Calculated properties

The reaction Hf(OtBu)4 → Hf(OtBu)3* + OtBu* (Hf(OtBu)4 = tetrakis(tert-butoxo)hafnium) at a full inhibitor layer of 3-hexyne (bound by hexyne → C6H9* + ½ H2; 2.7 per nm²) on bare Cu(111) surface (slab cell with a surface area of 1.48 nm²) was studied in r²SCAN+rVV10 (remark: an unconfirmed saddle), where its Bader charge of the reacting Cu atom at the transition state equals 0.14 e, its Bader charge of the reacting Hf atom at the transition state equals 2.57 e and its Bader charge of the reacting O atom at the transition state equals -1.16 e.
Within r²SCAN, an O atom (bonded to 2 In and 1 Ga; 4.00 Å from the defect) at an O vacancy (charge +2; the missing O was bonded to 2 In and 1 Zn; nearest metals In at 2.2 Å, Ga at 2.4 Å, Zn at 2.7 Å, Ga at 3.0 Å and In at 3.0 Å) in InGaZnO4 (amorphous) (remark: such values missed their lab check; a learned potential made the glass) is found to have a ¹⁷O NMR quadrupolar coupling parameter C_Q of 5.24 MHz and an EFG tensor asymmetry of 0.16.
Within HISS, the Ta interstitial in 4H-SiC (spin-polarized, total moment 0 μB at charge state +3 and 1 μB at charge state +2) (remark: such values missed their lab check) is found to have a vertical emission energy for radiative electron capture at charge state +3 of 1.79 eV, a vertical optical ionization energy, electron to the conduction band, initial charge state +2 of 2.75 eV, a vertical luminescence energy for valence-band hole capture, initial defect charge +2 of 0.93 eV and an E_abs for hole photoemission to the valence band from q = +3 (vertical) of 1.89 eV.
A C atom (bonded to 3 H and Si; C-Si 1.85 Å) of intact adsorbed SiMe2(NMe2)2 on bare AlN(10-10) surface (surface coverage 1.08 nm⁻²) was studied in PBEsol ΔSCF on r²SCAN+rVV10 geometries (remark: its lab check passed, but had no case like this; at best metastable, as a reacted form is lower), where its C 1s XPS binding energy referred to the vacuum level of the surface before adsorption and calibrated to a single measured peak equals 289.96 eV.
Within r²SCAN, migration of the Ta_Ti–V_Ti pair in C54 TiSi2 (path: the lowest for long-range travel) (remark: a rival form or path lies close; not checked against measurements) is found to have a ΔP_min, lowest principal value of the transition-state elastic dipole tensor less the orientational average of the ground-state one (P > 0 for expansion) of 0.4 eV, a ΔP_2 (ΔP_1 ≤ ΔP_2 ≤ ΔP_3), principal values of the saddle-point elastic dipole minus the orientation-averaged ground-state dipole, positive = expansive of 10.6 eV and a maximum eigenvalue of the elastic dipole difference P_saddle − ⟨P_gs⟩, with ⟨ ⟩ the average over orientations (positive = expansive) of 16.8 eV.
Hf substitution at W paired with a neighbouring H adatom, free-standing 2D 2H-WS2 was studied in r²SCAN+rVV10 (remark: depends on the cell's size; the same atoms are lower as another defect; such values missed their lab check), where its E(+/0) - E_VBM equals -0.22 eV, its E_CBM - E(+/0) equals 2.19 eV and its vacuum-referenced (+1/0) charge transition level equals -6.17 eV.
Within RPBE, a Co-on-Si substitution in Mo3Si (Pm-3n) (remark: not checked against measurements; it's magnetic in only some functionals) is found to have a formation energy relative to the most stable Co site in the extreme Mo-rich limit, where a native defect has zero formation energy of 0.00 eV, a formation energy relative to the most stable Co site in the extreme Si-rich limit, where a native defect has zero formation energy of 1.60 eV and a formation energy relative to the most stable Co site, at the midpoint of the chemical potential range of 0.00 eV.
Within rev-vdW-DF2//r²SCAN+rVV10, the reaction C5H14NSi* + NH3 → SiMe3(NMe2) + NH2* at a full inhibitor layer of (dimethylamino)trimethylsilane (bound by SiMe3(NMe2) → SiC5H14N* + ½ H2; 1.9 per nm²) on bare Ru(0001) (1.57 nm² cell) (remark: r2SCAN+rVV10 missed its lab check on layers' densities and losses) is found to have a surface reaction barrier starting from the adsorbed state of 1.51 eV, an E_TS relative to the separated reactants of 0.84 eV, a reaction energy from the separated reactants to the adsorbed products of -0.39 eV, an energy of the separated products relative to the separated reactants of 0.37 eV and an energy of desorption of the volatile product of 0.77 eV.
Within B3LYP-D4/C-PCM, the second transition state in the aqueous cleavage of the Si-O bond of Si(OH)3-OB(OH)2 (a cluster model of borosilicate glass) by H3PO4 (3 further explicit waters, etchant at 1 mol/L, associative path; at this point: Si-O breaks and H transfer) is found to have a d(Si–O) for the bond to the leaving group of 1.911 angstrom and an unsigned wavenumber of the imaginary mode of 529 cm⁻¹.
Within GGA-PBEsol, diffusion of the O vacancy along the (10-14) twin boundary in corundum Al2O3 (q = +2) (remark: not checked against measurements; no finite-size charge correction; the two grains differ in potential) is found to have a migration barrier along [-12-10] of 0.97 eV, a migration barrier along [-2021] of 0.89 eV and an excess migration barrier over bulk for the easiest direction of -0.96 eV.
Within scalar-relativistic r²SCAN, an isolated pair of neutral Ru and Pd atoms (lowest electronic state found) is found to have an energy separation of the two lowest-lying electronic configurations found at an internuclear distance of 0.9 Å of 0.42 eV, an energy separation of the two lowest-lying electronic configurations found at an internuclear distance of 1 Å of 0.17 eV, an energy separation of the two lowest-lying electronic configurations found at an internuclear distance of 1.1 Å of 0.12 eV, an energy separation of the two lowest-lying electronic configurations found at an internuclear distance of 1.2 Å of 0.30 eV, an energy separation of the two lowest-lying electronic configurations found at an internuclear distance of 1.3 Å of 0.28 eV and an energy separation of the two lowest-lying electronic configurations found at an internuclear distance of 1.4 Å of 0.10 eV.
A Rh-on-Hf substitution in monoclinic HfO2 (P2_1/c) (spin-polarized, total moment 2 μB at charge state +1 and 1 μB at charge state 0) was studied in DD-r²SCAN (remark: the spin is unsure), where its ΔQ (+1/0) equals 2.82 amu^½ Å and its max. atomic displacement, +1/0 equals 0.19 angstrom.
The reaction Ru(tmm)(CO)3 → Ru(tmm)(CO)2* + CO (Ru(tmm)(CO)3 = tricarbonyl(trimethylenemethane)ruthenium) at a full inhibitor layer of 1,2,4-triazole (bound by triazole + OH* → C2H2N3* + H2O; 3.4 per nm²), less one molecule per cell, on a-SiO2 (4.1 OH/nm²) (at a gas pressure of 10 Pa, in a 1.45 nm² simulation cell) was studied in transition-state theory on r²SCAN+rVV10 (remark: not checked against measurements; one patch of a glass that a learned potential made; the slab has a lower form; with estimated vibrations), where its common logarithm of the net per-site reaction rate in s⁻¹ at 150 °C, competition from other reactions ignored equals -18.1, its common logarithm of the net per-site reaction rate in s⁻¹ at 250 °C, competition from other reactions ignored equals -15.0 and its common logarithm of the net per-site reaction rate in s⁻¹ at 350 °C, competition from other reactions ignored equals -12.8.
the gas-phase reaction GaCl2(OtBu) → GaCl2(OH) + Me2C=CH2 was studied in PBE0-D3(BJ) (remark: not checked against measurements), where its ΔH‡ (298 K), one step equals 217.2 kJ/mol and its S_TS − S_reactants at 298 K and 1 bar, single step equals 20 J/(mol K).
Within RPBE ΔSCF on r²SCAN+rVV10 geometries, a Br atom (bonded to Hf, and to 3 Mo of the surface; one of 2 alike) of intact adsorbed HfBr4 on pristine Mo(110) (surface coverage 0.89 nm⁻²) (remark: not checked against measurements; partly dissociated, with a bond stretched by over 18%) is found to have a Br 3d5/2 binding energy shift relative to Br bonded to Hf in gas-phase HfBr4 (work function of the adsorbate-free surface added) of -1.66 eV.
The Pt interstitial in bixbyite In2O3 was studied in r²SCAN with HSE06 band edges (remark: a further charge may be stable; a lower state may be missing), where its highest stable charge state equals 4 e and its minimum stable charge state equals 0.00 e.
atomic H adsorbed on bare RuAl(110) (coverage 1.00 per nm²) was studied in r²SCAN+rVV10, where its E_def(surface) equals 0.03 eV, its ΔE_int of the deformed adsorbate and slab equals -3.16 eV, its E_ads,nl (nonlocal dispersion part of the adsorption energy) equals -0.03 eV, its adsorption-induced change in zero-point energy equals 0.17 eV and its largest harmonic wavenumber of the adsorbed species equals 1192 cm⁻¹.
Within RPBE//rev-vdW-DF2, the reaction Al(CH3CH(CH2)CH3)3(g) + Ti(N(CH3)2)3Cp(g) → TiAl(s) + 5 CH3C(CH2)CH3(g) + 3 HCN(g) + 7/2 H2(g) (remark: this method missed its lab check, putting depositions too far uphill) is found to have a reaction energy from total electronic energies of 5.70 eV, a free energy of reaction, ΔG_r, at 200 °C and a partial pressure of 1 bar for each gas of -2.27 eV, a free energy of reaction, ΔG_r, at 300 °C and a partial pressure of 1 bar for each gas of -3.69 eV and a free energy of reaction, ΔG_r, at 400 °C and a partial pressure of 1 bar for each gas of -5.11 eV.
Within scalar-relativistic PBE0, an isolated pair of neutral Ne and Ag atoms (lowest electronic state found, classical scattering by the repulsive part of the potential, by centre-of-mass energy) (remark: not checked against measurements) is found to have a MTCS at 100 eV of 3.31 Å², a MTCS at 300 eV of 1.93 Å², a MTCS at 1000 eV of 0.960 Å² and a MTCS at 3000 eV of 0.451 Å².
The reaction Ge2H6(g) → GeH3* + GeH3* (dissociative adsorption) at the two atoms of one dimer (bare Si and bare Si) on Br/Si(001)-(2×1), Br-covered everywhere but the reaction site (lateral cell area of 2.36 nm²) was studied in HSE06-D3(BJ)//r²SCAN+rVV10 (remark: r2SCAN+rVV10 missed its lab check on barriers; a lower path may exist), where its barrier height referenced to the adsorbed state equals 0.55 eV, its E_TS relative to separated reactants equals -0.40 eV, its ΔE‡_rev equals 2.36 eV and its overall energy barrier (largest rise from any state to a later one) equals 0.55 eV.
Within binary-encounter-Bethe (BEB) theory on Hartree-Fock orbitals with an ωB97M-V threshold, gaseous dmap (name: 1-dimethylamino-2-propoxyl radical) (remark: not checked against measurements) is found to have a total EI cross section (10 eV) of 0.198 Å², a total EI cross section (12 eV) of 0.505 Å², a total EI cross section (15 eV) of 1.39 Å², a total EI cross section (20 eV) of 4.51 Å², a total EI cross section (30 eV) of 9.79 Å² and a total EI cross section (50 eV) of 14.6 Å².
Within rev-vdW-DF2, SiHCl3 adsorbed on Mo/Si-terminated tetragonal MoSi2(110) is found to have a minimum bond length from adsorbed-species chlorine to surface molybdenum of 2.58 angstrom, a minimum bond length from adsorbed-species silicon to surface molybdenum of 2.46 angstrom, a minimum bond length from adsorbed-species hydrogen to surface molybdenum of 1.79 angstrom, a maximum Cl-Si bond length within the adsorbate of 2.40 angstrom and an intra-adsorbate Si–H bond length of 1.83 angstrom.
a parallel bilayer of MoSe2 on WSe2 in AbA AbA stacking (stacking written from the bottom layer up, anion sites capitalized, lattice mismatch fully accommodated by strain) was studied in optB86b-vdW (remark: not checked against measurements), where its ΔV (top vacuum − bottom vacuum) equals -19.1 mV.
Within scalar-relativistic ωB97M-V, the isolated neutral Hf–Hf diatomic system (lowest state found, impact parameter b = 0, vs. E_cm) (remark: not checked against measurements; lacks spin-orbit coupling, which matters here) is found to have a r_min(E = 1 eV) of 1.951 angstrom, a r_min(E = 3 eV) of 1.854 angstrom, a r_min(E = 10 eV) of 1.664 angstrom, a r_min(E = 30 eV) of 1.448 angstrom and a r_min(E = 100 eV) of 1.194 angstrom.
Within PBEsol on r²SCAN geometries, an extra Mo atom in organosilicate glass (SiCOH) with one methyl group to each Si (q = +1 e, Fermi level in mid-gap, arithmetic mean over the global-minimum sites of the cells) (remark: not checked against measurements; the glass is a bond-switching model) is found to have a formation energy with μ_Mo = E(bulk Mo) of 5.51 eV and a solution energy relative to an isolated Mo atom of -1.61 eV.
Within ωB97X-D3(BJ), gaseous Hf(OH)⁻ (triplet, anion of: hydroxohafnium) (remark: more diffuse functions might bind the anion more; the ion is at best metastable) is found to have a zero-point energy of 0.295 eV.
The reaction O-H* + HfCp2Me2 → O-Hf(C5H5)2Me* + CH4 (HfCp2Me2 = bis(cyclopentadienyl)dimethylhafnium) on TiN(111), with a full layer of O in the places of the next N, and H on one O in three (0.93 nm² cell) was studied in rev-vdW-DF2//r²SCAN+rVV10 (remark: r2SCAN+rVV10 missed its lab check on barriers; a higher saddle may lie on the way), where its surface reaction barrier starting from the adsorbed state equals 0.75 eV and its E_TS relative to the separated reactants equals -0.11 eV.
the unimolecular decomposition of MoF4(OH)(g) to MoF3(OH)(g) and F(g) was studied in PBE0-D3(BJ)//ωB97X-D3(BJ) (remark: not checked against measurements), where its bond dissociation energy at 0 K equals 4.22 eV.
An In atom (bonded to 4 As at 2.62 Å; 6.6 Å into the In0.5Al0.5As from the interface) in a stack of In0.5Al0.5As coherently grown on (001)-oriented In0.5Ga0.5As was studied in PBEsol ΔSCF on HSE06 geometries (remark: atoms' shifts narrowly missed their lab check; one small model of the interface; the alloy is an ordered stand-in; includes this model's interface dipole), where its In 3d binding energy shift relative to the average inside the In0.5Ga0.5As layer equals 0.08 eV, its initial-state In 3d binding-energy shift with respect to the average line position in the In0.5Ga0.5As interior equals 0.04 eV and its screening contribution to the In 3d binding energy shift relative to the average in the In0.5Ga0.5As interior equals 0.04 eV.
A C atom (bonded to H, 2 C and Hf; one of 10 alike) of gaseous bis(cyclopentadienyl)dimethylhafnium (HfCp2Me2) (free molecule) was studied in HSE06 ΔSCF on r²SCAN+rVV10 geometries (remark: its lab check passed, but lacked some of these elements), where its C 1s photoelectron peak position on a vacuum-referenced binding-energy scale calibrated with one experimental line equals 290.23 eV and its C 1s core-level shift with respect to C bound to 4 H atoms in gaseous CH4 equals -0.61 eV.
A Mn-on-La substitution in hexagonal La2O3 (P-3m1) (spin-polarized, total moment 4 μB at charge state 0 and 5 μB at charge state -1) was studied in r²SCAN (remark: one vibration describes it poorly; such values missed their lab check), where its Huang-Rhys parameter for charge state 0, from the relaxed geometry of charge state -1 equals 42, its effective harmonic phonon energy of the q = 0 potential energy curve in the 0/-1 configuration coordinate diagram equals 35 meV and its effective harmonic phonon energy of the q = -1 potential energy curve in the 0/-1 configuration coordinate diagram equals 25 meV.
gaseous TiCp(OH) (name: (cyclopentadienyl)(hydroxo)titanium) was studied in ωB97M-V//ωB97X-D3(BJ), where its 2S+1 (ground state) equals 3.